Simulation summary

Q: What does HSE06+D3(BJ) give for Sc2CH2 (space group P-3m1, no. 164)?
A: The stiffness matrix element C33 is 237.0 GPa, the stiffness matrix element C44 is 94.42 GPa, the Hill-averaged Poisson ratio is 0.197, the polycrystalline longitudinal sound velocity is 8.946 km/s, the transverse wave speed c_T in a polycrystalline solid is 5.495 km/s and the Debye temperature from elastic constants is 829.4 K.

Q: What does DFT-HSE06 give for Hf6NiGa2 (space group P-62m)?
A: The stiffness matrix element C33 is 222.5 GPa, the stiffness matrix element C44 is 93.29 GPa, the Hill-averaged Poisson ratio is 0.243, the polycrystalline longitudinal sound velocity is 4.416 km/s, the transverse wave speed c_T in a polycrystalline solid is 2.572 km/s and the Debye temperature from elastic constants is 316.0 K.